Relaxed structures from a DFT study of interstitial Au at the 90° Shockley partial in Si (Fd-3m)

They can include metastable forms and reference structures, such as a clean host or a free molecule. Learned potentials proposed many of the starting structures, and made any amorphous part.

The defect in the dipole's cell (AuSi576, net moment 1 μB), relaxed in r2SCAN:
577
Lattice="18.8602 -18.9094 0.0129 21.0645 18.9094 -0.0214 0 0 15.3992" pbc="T T T"
Si 19.653 -16.151 0.02
Si 21.839 -15.347 0.022
Si 15.081 -12.999 0.016
Si 21.746 -12.99 0.017
Si 17.301 -12.205 0.019
Si 23.93 -12.159 0.016
Si 10.55 -9.875 0.018
Si 17.265 -9.841 0.016
Si 23.904 -9.818 0.013
Si 19.489 -9.057 0.016
Si 19.512 -6.698 0.019
Si 26.131 -6.693 0.006
Si 8.264 -5.888 0.011
Si 15.069 -5.901 0.009
Si 21.737 -5.91 0.017
Si 28.346 -5.917 0.026
Si 21.831 -3.552 0.022
Si 28.391 -3.567 0.041
Si 8.19 -3.514 0
Si 15.164 -3.534 0.009
Si 3.691 -2.759 0.02
Si 17.437 -2.761 0.011
Si 24.058 -2.762 0.019
Si 17.724 -0.411 0.019
Si 24.256 -0.399 0.046
Si 1.108 0.397 0.031
Si 19.957 0.396 0.007
Si 26.485 0.388 0.037
Si 20.251 2.745 0.014
Si 26.977 2.708 -0.003
Si 34.035 2.697 0.014
Si 7.345 2.791 0.004
Si 13.743 2.894 0.021
Si 29.319 3.409 0.044
Si 22.5 3.542 0.017
Si 36.242 3.545 0.006
Si 15.952 3.602 0.012
Si 29.357 5.813 0.019
Si 16.018 5.937 0.011
Si 22.616 5.9 0.01
Si 31.61 6.631 -0.002
Si 18.228 6.708 0.006
Si 24.861 6.677 0.014
Si 24.895 9.043 0.006
Si 11.647 9.071 -0.011
Si 18.254 9.054 0.004
Si 13.857 9.825 0.021
Si 20.462 9.847 0
Si 27.132 9.821 0.013
Si 13.84 12.157 0.048
Si 20.431 12.202 -0.005
Si 27.109 12.198 0.001
Si 16.035 12.937 -0.014
Si 22.64 12.992 -0.005
Si 22.549 15.351 -0.008
Si 18.133 16.13 -0.008
Si 30.612 -2.822 0.121
Si 3.368 -0.399 0.082
Si 7.636 0.428 0.073
Si 13.344 0.612 0.268
Si 31.203 -0.601 0.7
Si 11.132 0.618 1.259
Si 33.397 -0.615 1.685
Si 11.72 -3.428 1.809
Si 10.579 2.87 1.763
Si 16.344 -16.147 1.943
Si 18.541 -15.344 1.946
Si 18.434 -12.988 1.941
Si 25.03 -12.959 1.926
Si 13.902 -12.262 1.938
Si 20.639 -12.198 1.94
Si 13.895 -9.869 1.932
Si 20.602 -9.842 1.937
Si 27.191 -9.818 1.911
Si 16.133 -9.068 1.943
Si 29.409 -9.092 1.927
Si 9.434 -9.047 1.943
Si 22.81 -9.043 1.939
Si 29.404 -6.772 1.932
Si 16.163 -6.692 1.946
Si 22.833 -6.693 1.939
Si 9.438 -6.642 1.931
Si 18.407 -5.914 1.945
Si 25.048 -5.91 1.932
Si 11.689 -5.828 1.872
Si 25.128 -3.559 1.938
Si 4.843 -3.538 1.949
Si 33.767 -2.911 1.926
Si 20.749 -2.759 1.948
Si 14.055 -2.704 1.914
Si 27.57 -0.431 1.92
Si 37.761 0.407 1.924
Si 16.964 2.75 1.941
Si 23.592 2.744 1.942
Si 4.085 2.759 1.937
Si 32.739 3.374 1.926
Si 19.188 3.544 1.942
Si 25.89 3.508 1.945
Si 6.234 3.608 1.908
Si 12.712 3.732 1.924
Si 32.725 5.791 1.919
Si 19.298 5.899 1.933
Si 25.979 5.878 1.938
Si 12.737 6.04 1.931
Si 14.953 6.736 1.934
Si 21.522 6.696 1.934
Si 8.347 6.769 1.866
Si 28.269 9.024 1.937
Si 14.96 9.063 1.94
Si 21.56 9.055 1.929
Si 17.16 9.844 1.929
Si 23.785 9.844 1.929
Si 17.131 12.186 1.924
Si 23.763 12.209 1.924
Si 19.323 12.983 1.922
Si 25.986 13.005 1.926
Si 19.233 15.333 1.915
Si 21.417 16.14 1.917
Si 21.12 18.501 1.931
Si 31.6 -6.011 2.005
Si 18.504 -3.551 1.951
Si 27.344 -2.787 1.966
Si 7.065 -2.708 1.958
Si 14.522 -0.375 2.015
Si 20.959 -0.402 1.963
Si 4.493 0.413 2.004
Si 16.739 0.397 1.969
Si 23.192 0.404 1.955
Si 30.381 2.641 2.026
Si 28.249 6.623 1.959
Si 31.582 -3.685 2.052
Si 6.803 -0.34 2.11
Si 29.787 0.338 2.289
Si 11.23 -0.343 3.464
Si 34.319 0.34 3.671
Si 9.472 3.685 3.699
Si 26.093 -9.068 3.843
Si 12.778 -9.037 3.848
Si 12.792 -6.637 3.828
Si 10.66 -2.651 3.756
Si 36.614 -0.418 3.783
Si 26.504 0.366 3.824
Si 34.003 2.7 3.822
Si 13.682 2.784 3.831
Si 36.224 3.532 3.834
Si 9.454 6.01 3.768
Si 20.425 12.19 3.848
Si 27.151 12.249 3.846
Si 22.631 12.982 3.847
Si 22.535 15.338 3.842
Si 18.127 16.14 3.834
Si 19.661 -16.147 3.872
Si 21.844 -15.342 3.873
Si 15.074 -13.013 3.858
Si 21.742 -12.992 3.866
Si 17.297 -12.215 3.863
Si 23.933 -12.193 3.861
Si 10.55 -9.878 3.863
Si 17.267 -9.851 3.862
Si 23.895 -9.85 3.86
Si 19.492 -9.062 3.862
Si 19.521 -6.703 3.863
Si 26.095 -6.741 3.855
Si 28.31 -6.039 3.855
Si 15.052 -5.875 3.869
Si 21.745 -5.906 3.863
Si 8.326 -5.808 3.865
Si 28.33 -3.732 3.866
Si 21.842 -3.552 3.864
Si 34.836 -3.622 3.874
Si 15.12 -3.498 3.877
Si 8.315 -3.392 3.856
Si 3.669 -2.769 3.866
Si 24.068 -2.759 3.862
Si 17.41 -2.748 3.879
Si 3.354 -0.408 3.875
Si 17.685 -0.396 3.946
Si 24.277 -0.405 3.852
Si 1.127 0.405 3.854
Si 13.423 0.426 3.905
Si 19.941 0.4 3.914
Si 20.257 2.748 3.869
Si 26.978 2.697 3.89
Si 7.3 2.893 3.86
Si 15.9 3.548 3.859
Si 22.507 3.547 3.865
Si 29.356 5.819 3.913
Si 15.996 5.898 3.856
Si 22.623 5.909 3.859
Si 31.611 6.627 3.852
Si 18.21 6.686 3.856
Si 24.87 6.691 3.858
Si 11.646 6.775 3.854
Si 18.244 9.036 3.85
Si 11.643 9.095 3.858
Si 24.911 9.063 3.852
Si 13.863 9.812 3.87
Si 20.452 9.835 3.853
Si 27.153 9.858 3.854
Si 13.851 12.135 3.892
Si 16.032 12.948 3.858
Si 30.469 -2.875 3.991
Si 29.32 3.422 3.972
Si 7.711 0.603 4.126
Si 29.895 -0.627 4.489
Si 9.912 0.608 5.129
Si 27.701 -0.612 5.562
Si 10.448 2.852 5.632
Si 11.708 -3.439 5.742
Si 33.458 -0.433 5.68
Si 37.719 0.394 5.711
Si 8.361 6.751 5.718
Si 21.123 18.508 5.747
Si 16.312 -16.158 5.785
Si 18.519 -15.358 5.793
Si 18.421 -12.999 5.791
Si 25.029 -12.943 5.8
Si 13.948 -12.21 5.783
Si 20.629 -12.208 5.791
Si 20.593 -9.853 5.79
Si 13.919 -9.834 5.772
Si 27.199 -9.826 5.763
Si 9.432 -9.052 5.789
Si 16.154 -9.051 5.785
Si 22.8 -9.059 5.785
Si 29.404 -9.063 5.795
Si 9.436 -6.651 5.787
Si 16.182 -6.684 5.783
Si 22.82 -6.713 5.788
Si 29.402 -6.742 5.801
Si 31.611 -6.011 5.822
Si 18.426 -5.908 5.787
Si 25.03 -5.942 5.782
Si 11.681 -5.837 5.766
Si 4.829 -3.556 5.782
Si 25.09 -3.606 5.788
Si 18.528 -3.55 5.788
Si 27.302 -2.896 5.775
Si 20.777 -2.753 5.791
Si 33.716 -2.8 5.768
Si 7.036 -2.712 5.773
Si 14.011 -2.698 5.824
Si 21.052 -0.403 5.807
Si 4.334 0.408 5.825
Si 23.295 0.402 5.799
Si 16.944 2.748 5.792
Si 4.089 2.772 5.786
Si 23.594 2.752 5.792
Si 19.178 3.542 5.788
Si 25.87 3.526 5.794
Si 32.869 3.503 5.779
Si 6.243 3.631 5.804
Si 12.658 3.587 5.759
Si 12.704 5.933 5.766
Si 19.293 5.899 5.783
Si 25.972 5.893 5.787
Si 32.792 5.877 5.772
Si 14.921 6.684 5.78
Si 21.52 6.691 5.783
Si 28.228 6.666 5.805
Si 14.948 9.019 5.784
Si 21.558 9.05 5.778
Si 28.26 9.049 5.786
Si 17.151 9.811 5.775
Si 23.784 9.835 5.778
Si 17.133 12.153 5.768
Si 23.758 12.198 5.771
Si 19.317 12.984 5.769
Si 25.979 12.989 5.772
Si 19.234 15.341 5.761
Si 21.42 16.145 5.766
Si 31.59 -3.69 5.857
Si 6.538 -0.376 5.886
Si 16.556 0.408 5.861
Si 30.642 2.679 5.868
Si 14.243 -0.335 5.956
Si 31.27 0.371 6.063
Si 9.819 -0.374 7.313
Si 10.411 -2.683 7.6
Si 26.783 0.331 7.591
Si 34.519 0.358 7.6
Si 9.467 3.678 7.591
Si 9.445 6 7.645
Si 19.652 -16.15 7.719
Si 21.839 -15.347 7.721
Si 15.079 -13 7.714
Si 21.746 -12.99 7.716
Si 17.3 -12.204 7.718
Si 23.93 -12.159 7.715
Si 10.554 -9.868 7.715
Si 17.267 -9.839 7.715
Si 23.904 -9.818 7.712
Si 12.789 -9.056 7.698
Si 19.493 -9.053 7.715
Si 26.111 -9.036 7.69
Si 12.815 -6.671 7.677
Si 19.523 -6.693 7.717
Si 26.132 -6.696 7.706
Si 8.264 -5.888 7.711
Si 15.07 -5.899 7.708
Si 21.751 -5.901 7.716
Si 28.346 -5.933 7.725
Si 28.393 -3.59 7.73
Si 34.828 -3.633 7.669
Si 8.19 -3.514 7.701
Si 15.164 -3.533 7.709
Si 21.853 -3.543 7.719
Si 3.691 -2.76 7.72
Si 17.435 -2.759 7.711
Si 24.09 -2.751 7.713
Si 17.719 -0.409 7.716
Si 24.448 -0.409 7.665
Si 36.735 -0.414 7.663
Si 1.105 0.397 7.729
Si 19.953 0.398 7.7
Si 20.252 2.746 7.713
Si 27.025 2.694 7.679
Si 34.028 2.697 7.705
Si 7.345 2.79 7.705
Si 13.74 2.895 7.722
Si 29.334 3.441 7.725
Si 22.503 3.544 7.715
Si 36.236 3.544 7.701
Si 15.948 3.606 7.714
Si 29.365 5.833 7.71
Si 16.016 5.94 7.712
Si 22.617 5.902 7.71
Si 31.616 6.641 7.695
Si 11.647 6.746 7.687
Si 18.226 6.71 7.708
Si 24.863 6.677 7.714
Si 24.896 9.043 7.707
Si 11.645 9.07 7.695
Si 18.252 9.055 7.706
Si 13.863 9.797 7.706
Si 20.46 9.849 7.702
Si 27.132 9.823 7.716
Si 13.851 12.119 7.717
Si 20.43 12.204 7.696
Si 27.109 12.199 7.703
Si 16.033 12.939 7.68
Si 22.639 12.994 7.696
Si 22.549 15.352 7.692
Si 18.123 16.132 7.68
Si 30.614 -2.88 7.816
Si 3.366 -0.4 7.782
Si 7.637 0.427 7.774
Si 13.337 0.614 7.971
Si 31.155 -0.618 8.203
Si 11.129 0.619 8.963
Si 33.316 -0.617 9.36
Si 11.72 -3.428 9.509
Si 10.577 2.87 9.465
Si 16.338 -16.148 9.638
Si 18.537 -15.344 9.644
Si 18.433 -12.988 9.64
Si 25.029 -12.958 9.626
Si 13.906 -12.257 9.637
Si 20.639 -12.196 9.639
Si 13.898 -9.865 9.63
Si 20.605 -9.84 9.637
Si 27.189 -9.819 9.611
Si 16.136 -9.065 9.641
Si 29.402 -9.086 9.634
Si 9.435 -9.047 9.643
Si 22.813 -9.038 9.639
Si 29.397 -6.764 9.645
Si 16.166 -6.689 9.644
Si 22.842 -6.688 9.639
Si 9.438 -6.642 9.631
Si 18.412 -5.911 9.641
Si 25.059 -5.902 9.633
Si 11.689 -5.828 9.571
Si 4.842 -3.538 9.65
Si 18.512 -3.547 9.646
Si 25.148 -3.55 9.64
Si 33.763 -2.905 9.609
Si 20.761 -2.756 9.637
Si 14.054 -2.704 9.613
Si 21.011 -0.403 9.616
Si 27.639 -0.427 9.644
Si 23.272 0.391 9.562
Si 37.738 0.404 9.603
Si 23.612 2.736 9.626
Si 4.084 2.76 9.636
Si 16.962 2.753 9.641
Si 32.749 3.39 9.618
Si 19.188 3.545 9.639
Si 25.911 3.488 9.627
Si 6.233 3.609 9.608
Si 12.71 3.732 9.626
Si 32.731 5.802 9.617
Si 19.297 5.9 9.633
Si 25.989 5.864 9.627
Si 12.736 6.04 9.634
Si 14.952 6.738 9.638
Si 21.522 6.696 9.633
Si 8.345 6.769 9.566
Si 28.272 9.02 9.638
Si 14.959 9.064 9.643
Si 21.559 9.056 9.629
Si 17.158 9.846 9.628
Si 23.784 9.844 9.629
Si 17.127 12.188 9.621
Si 23.762 12.208 9.625
Si 19.318 12.987 9.62
Si 25.986 13.005 9.627
Si 19.225 15.337 9.609
Si 21.41 16.142 9.614
Si 21.104 18.501 9.621
Si 31.618 -6.088 9.673
Si 31.625 -3.791 9.7
Si 27.369 -2.775 9.657
Si 7.064 -2.708 9.659
Si 14.521 -0.375 9.713
Si 4.492 0.413 9.703
Si 16.736 0.4 9.666
Si 30.402 2.666 9.693
Si 28.255 6.619 9.658
Si 6.803 -0.341 9.81
Si 29.868 0.358 9.842
Si 11.231 -0.344 11.166
Si 34.302 0.338 11.348
Si 9.471 3.687 11.4
Si 12.78 -9.036 11.548
Si 26.106 -9.046 11.543
Si 12.794 -6.636 11.526
Si 10.66 -2.652 11.457
Si 24.249 -0.398 11.513
Si 36.612 -0.412 11.479
Si 1.119 0.405 11.545
Si 26.461 0.391 11.489
Si 33.996 2.702 11.52
Si 13.683 2.783 11.531
Si 36.221 3.526 11.533
Si 9.454 6.012 11.468
Si 24.875 6.681 11.548
Si 18.242 9.037 11.55
Si 24.913 9.056 11.548
Si 20.421 12.192 11.546
Si 27.152 12.246 11.547
Si 22.628 12.983 11.546
Si 22.53 15.339 11.539
Si 18.126 16.147 11.531
Si 19.659 -16.145 11.569
Si 21.844 -15.339 11.572
Si 15.073 -13.015 11.558
Si 21.745 -12.987 11.565
Si 17.296 -12.217 11.562
Si 23.937 -12.184 11.56
Si 10.551 -9.877 11.562
Si 17.266 -9.851 11.561
Si 23.904 -9.838 11.56
Si 19.491 -9.063 11.561
Si 19.52 -6.703 11.56
Si 26.119 -6.711 11.559
Si 28.333 -5.956 11.567
Si 15.054 -5.873 11.567
Si 21.743 -5.907 11.56
Si 8.327 -5.809 11.565
Si 21.844 -3.551 11.558
Si 28.374 -3.621 11.582
Si 34.835 -3.613 11.564
Si 15.124 -3.496 11.574
Si 8.315 -3.394 11.556
Si 30.6 -2.921 11.616
Si 3.665 -2.769 11.564
Si 24.071 -2.76 11.559
Si 17.415 -2.747 11.572
Si 31.019 -0.629 11.622
Si 3.348 -0.407 11.571
Si 17.705 -0.396 11.627
Si 13.426 0.425 11.605
Si 19.971 0.395 11.578
Si 20.264 2.745 11.56
Si 26.981 2.702 11.592
Si 7.299 2.894 11.56
Si 22.515 3.539 11.551
Si 15.9 3.552 11.561
Si 29.365 5.802 11.61
Si 15.995 5.903 11.561
Si 22.628 5.902 11.552
Si 31.615 6.628 11.552
Si 18.21 6.687 11.556
Si 11.645 6.778 11.555
Si 11.642 9.099 11.561
Si 13.864 9.814 11.577
Si 20.45 9.836 11.553
Si 27.154 9.852 11.555
Si 13.852 12.136 11.6
Si 16.031 12.954 11.554
Si 29.334 3.396 11.666
Si 7.711 0.604 11.825
Si 9.911 0.609 12.828
Au 29.353 -0.255 13.289
Si 10.448 2.853 13.331
Si 11.71 -3.439 13.441
Si 33.545 -0.44 13.404
Si 37.727 0.394 13.408
Si 8.362 6.756 13.417
Si 21.128 18.51 13.445
Si 16.311 -16.16 13.486
Si 18.517 -15.36 13.493
Si 18.418 -13.003 13.491
Si 25.03 -12.94 13.499
Si 13.958 -12.199 13.484
Si 20.625 -12.215 13.491
Si 20.584 -9.863 13.49
Si 13.924 -9.827 13.472
Si 27.201 -9.819 13.463
Si 9.432 -9.056 13.489
Si 22.789 -9.075 13.484
Si 16.158 -9.047 13.484
Si 29.404 -9.048 13.493
Si 9.437 -6.653 13.487
Si 16.182 -6.681 13.481
Si 22.795 -6.736 13.488
Si 29.405 -6.722 13.502
Si 25 -5.977 13.483
Si 31.615 -5.996 13.537
Si 18.425 -5.908 13.485
Si 11.682 -5.837 13.465
Si 25.046 -3.657 13.492
Si 4.827 -3.556 13.48
Si 18.527 -3.55 13.484
Si 27.24 -2.924 13.503
Si 20.775 -2.754 13.486
Si 33.741 -2.81 13.48
Si 7.034 -2.712 13.472
Si 14.015 -2.699 13.522
Si 27.088 -0.631 13.463
Si 21.037 -0.403 13.495
Si 4.331 0.408 13.521
Si 23.268 0.404 13.482
Si 16.95 2.746 13.488
Si 4.088 2.773 13.484
Si 23.585 2.751 13.489
Si 19.184 3.537 13.482
Si 25.858 3.529 13.49
Si 32.891 3.531 13.483
Si 6.243 3.634 13.503
Si 12.66 3.586 13.458
Si 12.706 5.931 13.464
Si 19.296 5.895 13.48
Si 25.97 5.893 13.485
Si 32.805 5.897 13.473
Si 14.919 6.693 13.486
Si 21.524 6.686 13.478
Si 28.231 6.65 13.504
Si 14.944 9.031 13.497
Si 21.559 9.046 13.475
Si 28.262 9.038 13.485
Si 17.151 9.815 13.475
Si 23.785 9.831 13.474
Si 17.131 12.156 13.467
Si 23.757 12.196 13.468
Si 19.316 12.985 13.469
Si 25.979 12.989 13.47
Si 19.23 15.342 13.46
Si 21.418 16.145 13.465
Si 31.608 -3.673 13.572
Si 6.536 -0.376 13.583
Si 16.576 0.404 13.551
Si 30.67 2.717 13.587
Si 14.256 -0.336 13.651
Si 31.476 0.488 13.986
Si 9.818 -0.375 15.011
Si 10.411 -2.684 15.298
Si 34.588 0.366 15.329
Si 9.468 3.679 15.289
Si 9.446 6.003 15.343
Si 12.787 -9.059 15.399
Si 26.112 -9.033 15.39
Si 12.814 -6.673 15.377
Si 34.837 -3.638 15.386
Si 36.785 -0.414 15.379
Si 11.649 6.747 15.383
